{"formula": "BCl3 adsorbed on fluorinated α-Al2O3(1-102), with 8.2 terminal F and 8.2 bridging F per nm²", "case": "coverage 0.82 per nm², intact", "xc": "HSE06-D3//r2SCAN+rVV10", "remark": "not checked against measurements; the surface is metastable, as it has a lower form; a bond of the surface opens", "adsorption energy (negative if bound) [eV]": -0.64}
{"formula": "hydroxylated anatase TiO2(001), with 4.7 terminal OH per nm²", "case": "C atom (bonded to 3 H and Si; one of 2 alike) of intact adsorbed SiMe2(NMe2)2, coverage 0.78 per nm²", "xc": "PBEsol ΔSCF on r2SCAN+rVV10 geometries", "remark": "not checked against measurements; the real surface's full reconstruction is left out; at best metastable, as a reacted form is lower", "core-level C 1s binding-energy shift (relative to C bonded to 3 H and Si in gaseous SiMe2(NMe2)2) [eV]": -0.43}
{"formula": "bixbyite indium oxide", "case": "Tc replacing In, charge +3, spin 1/2, on the In site with 6 O at a mean 2.19 Å, about C2 symmetry, nucleus: O with 1 Tc at 1.85 Å and 3 In at 2.34 to 2.42 Å, 1.85 Å from the atom with the most spin, mean of 2 alike", "xc": "r2SCAN on HSE06 geometries", "quadrupole coupling eQVzz/h of ¹⁷O [MHz]": 3.43, "net spin on the atom (in its Voronoi cell) [electrons]": 0.085}
{"formula": "SiH3(NMe2) adsorbed on bare WC(0001), ending in W", "case": "molecularly adsorbed at 1.14 per nm²", "xc": "rev-vdW-DF2", "remark": "the same calculation in r2SCAN+rVV10 missed its lab check", "adsorption energy (negative if bound) [eV]": -3.38}
{"formula": "H diffusion along the (20-21)[1-210] symmetric tilt grain boundary in hcp Ru", "xc": "RPBE", "remark": "the same calculation in r2SCAN missed its lab check", "migration barrier of the interstitial H (along [1-210]) [eV]": 0.08, "migration barrier of the interstitial H (along [10-1-4]) [eV]": 0.81}
{"formula": "germanium", "sg": "Fd-3m", "case": "Ag substituting for Ge at the 30° Shockley partial, Burgers vector 1/6⟨112⟩, line along ⟨110⟩, glide plane (111), core structure: glide set, with its core atoms paired along the line, one defect per 16.1 Å of line", "xc": "r2SCAN", "remark": "this method missed its lab check in Si", "binding energy to the dislocation (positive if they attract, charge -1) [eV]": 1.30}
{"formula": "O-vacancy defect near the SiO2–4H-SiC(1-100) interface", "case": "0.4 Å into the amorphous SiO2 from interface 1, at a site bonded to 2 Si, Fermi level at the VBM of 4H-SiC, against O2 molecules", "xc": "HSE06", "remark": "one site in one model; its rebonding leaves an atom further out short of a bond; involves a charge that breaks a bond of the interface's own; not checked against measurements", "formation energy (charge -1) [eV]": 8.02, "formation energy (charge -2) [eV]": 11.26}
{"formula": "4H-SiC", "sg": "P63mc", "case": "F on C's site next to Si on C's site, 4H polytype, charge 0, spin 1/2, on the quasi-cubic site of C and the quasi-cubic site of C, about C1 symmetry, nucleus: C with 4 Si at 1.86 to 1.89 Å, 4.98 Å from the atom with the most spin", "xc": "DD-PBE0 on HSE06 geometries", "isotropic ¹³C hyperfine coupling a [MHz]": 25.6, "axial ¹³C hyperfine coupling b (A∥ = a + 2b) [MHz]": 1.97, "net spin on the atom (in its Voronoi cell) [electrons]": 0.022}
{"formula": "single iron adatom on a bare MgO(100) surface", "xc": "transition-state theory on PBEsol with r2SCAN+rVV10's prefactor", "remark": "the same calculation in r2SCAN+rVV10 missed its lab check on barriers", "rate per path of hopping in the easiest direction (25 °C) [s⁻¹]": 2.1, "rate per path of hopping in the easiest direction (100 °C) [s⁻¹]": 540, "rate per path of hopping in the easiest direction (250 °C) [s⁻¹]": 300000, "rate per path of hopping in the easiest direction (400 °C) [s⁻¹]": 9.7e+06}
{"formula": "hydroxylated rutile SnO2(110), with 4.7 terminal OH and 4.7 bridging OH per nm²", "case": "etch step *Sn + *OH + HBr(g) → *Sn-Br + H2O(g) (HBr turning OH into H2O), simulation cell of 1.29 nm²", "xc": "r2SCAN+rVV10", "remark": "not checked against measurements; a higher saddle may lie on the way; a lower path may exist; may be too low, as electrons may enter the slab's coarsely sampled conduction band; sensitive to the slab's thickness; the saddle covers only a later part of the step", "activation barrier (from the start of the path) [eV]": 0.59}
{"formula": "beta-gallium oxide", "case": "pair made of N replacing O and interstitial H, on O bonded to 3 Ga at 1.87 Å on average, magnetization 1 μB per cell at charge +1 and 0 μB per cell at charge 0, not the lowest-energy form at charge +1", "xc": "HSE06", "remark": "one charge is never the lowest (negative U); such energies were too low in their lab check", "vertical emission energy if radiative (electron capture at charge +1) [eV]": 2.22}
{"formula": "amorphous SiO2 with 4.1 nm⁻² Si-CH3", "case": "one impact of a neutral 5 eV H atom, incident along the normal, aimed at a point 0.1 Å from the highest Si atom, on a line that passes 1.28 Å from H 1.7 Å above the top and 1.40 Å from C 0.8 Å above the top, slab at 0 K, at the moment of the greatest force on the projectile", "xc": "r2SCAN+rVV10 on r2SCAN geometries", "remark": "not checked against measurements; one trajectory, not a mean; a learned potential made the glass", "potential energy (relative to the slab at rest and the projectile far away) [eV]": 3.97}
{"formula": "polar orthorhombic (Pca21) HfO2 with Al on 3.12% of the cation sites and V on 3.12% of the cation sites", "case": "stress-free, one quasi-random Hf30AlVO64 cell, uniform polarization reversal through the tetragonal structure", "xc": "r2SCAN+rVV10", "remark": "this method missed its lab check; the tetragonal structure is distorted; real films switch at far lower fields", "intrinsic coercive field from the path's steepest slope (forward) [MV/cm]": 12.7, "intrinsic coercive field from the path's steepest slope (backward) [MV/cm]": 14.0}
{"formula": "molybdenum disilicide", "case": "ledge along [3-31] on the (110)-oriented surface, C11b structure, unreconstructed, one layer high", "xc": "RPBE on rescaled PBEsol geometries", "remark": "the same calculation in r2SCAN+rVV10 missed its lab check; not converged with the slab's thickness or the k-mesh", "ratio of step energies (this one's per length to that of the step along [1-10])": 2.71}
{"formula": "H diffusion along the coincidence interface of Cu(111) with C-terminated 3C-SiC(-1-1-1)", "case": "13:9 surface unit cells, twist angle 13.9°, in-plane strain in SiC of -1.4% and -1.4%", "xc": "r2SCAN", "remark": "this method missed its lab check; an idealized interface", "migration barrier of the interstitial H (along [-101]) [eV]": 0.49, "migration barrier of the interstitial H (along [1-21]) [eV]": 0.49}
{"formula": "amorphous In-Zn mixed oxide with a molar In-to-Zn ratio of 1:5", "case": "O atom (bonded to 1 In and 2 Zn; 1.49 Å from the defect) at an O vacancy holding two H (charge +2; as one H on metal and a hydroxyl; the missing O was bonded to 2 In and 2 Zn; nearest metals Zn at 1.9 Å, Zn at 1.9 Å, In at 2.6 Å, In at 2.9 Å and Zn at 3.3 Å)", "xc": "r2SCAN", "remark": "such values missed their lab check; a learned potential made the glass", "quadrupole coupling C_Q of ¹⁷O [MHz]": 1.84, "field-gradient asymmetry η": 0.29}